First-principles data

compound; space group; system; theory; average surface stress (fxx + fyy)/2 (positive in tension) [N/m]
Sr7Bi3O2; I4/mmm; (101) surface, ending in half a plane of Sr over SrO; r2SCAN+rVV10; 1.1
SrCa2LaAu4; R-3m; (10-11) surface, ending in half a plane of Sr over Au; r2SCAN meta-GGA; 0.5
Mn₃Co₄Si; I4/mmm; (114) surface plane, outermost layer Mn₃Co₄Si, subsurface Mn₃Co₄Si; r2SCAN meta-GGA; -0.6
SrMg3Ga; P21/m; (001) surface, ending in Mg over Sr; r2SCAN meta-GGA; 0.5
AgAsSe; P2₁; (100) surface plane, outermost layer Ag, subsurface As; r2SCAN meta-GGA; -0.7
Zn₂HfO₄; C2/m; (100) surface plane, outermost layer Zn, subsurface O; r2SCAN meta-GGA; -0.1
La₂Fe₂S₅; Cmc2₁; (100) surface plane, outermost layer La₂Fe₂S₅, subsurface La₂Fe₂S₅; r2SCAN meta-GGA; 0.0
α-BaZn₂As₂; -; (001) surface plane, outermost layer As, subsurface Zn; r2SCAN meta-GGA; 1.0
Rb₂PaF₇; C2/c; (001) surface plane, outermost layer F, subsurface F and Rb; r2SCAN meta-GGA; 0.5
eta-carbide-type Ti₄Ir₂O; -; (100) surface plane, outermost layer a half-occupied layer of Ti, subsurface Ti; r2SCAN meta-GGA; 1.4
TmPdAl; Pnma; (001) surface plane, outermost layer Tm, subsurface Pd; r2SCAN meta-GGA; 2.0
Ti₈C₂N₃; C2/m; (001) surface plane, outermost layer a half-occupied layer of N, subsurface 4 Ti; r2SCAN meta-GGA; 0.6
Sc5O7; C2/m; (010) surface, ending in Sc5O7 over Sc5O7; r2SCAN meta-GGA; -0.1
Sr2Au2Bi; Cmmm; (010) surface, ending in half a plane of Bi over Sr; r2SCAN+rVV10; 0.6
Ta₂NbW₃Mo₆; Immm; (011) surface plane, outermost layer a half-occupied layer of Nb, subsurface Mo; r2SCAN meta-GGA; 3.0
BaSe; Pm-3m; (211) surface, ending in BaSe over BaSe; r2SCAN+rVV10; 0.6
Ca₄GaNbO₈; P2₁/c; (101̄) surface plane, outermost layer Ca, subsurface O; r2SCAN meta-GGA; 0.8
LaPt₂Cu₃; Cmmm; (010) surface plane, outermost layer a half-occupied layer of LaCu, subsurface Cu; r2SCAN meta-GGA; 1.2
Pd₃Te₂; Cmcm; (001) surface plane, outermost layer a half-occupied layer of PdTe, subsurface Pd; r2SCAN meta-GGA; 1.0
Ba₂BiZrO₆; P1̄; (021) surface plane, outermost layer O, subsurface O; r2SCAN meta-GGA; 0.9
BaTeSe₃; Pnma; (001) surface plane, outermost layer Se, subsurface Ba; r2SCAN+rVV10; 0.1
KMo₂O₂Cl₇; C2/c; (010) surface plane, outermost layer Cl (out of KCl₃), subsurface O₂Cl₂, 2 Mo, 2 Cl, KCl₂ (out of KCl₃) and KCl₃; r2SCAN+U+rVV10; 0.0
Sr3AlAs3; Cmce; (100) surface, ending in 2 Sr over 2 As; r2SCAN+rVV10; 0.8
V5S4; I4/m; (110) surface, ending in S over V; r2SCAN meta-GGA; -0.8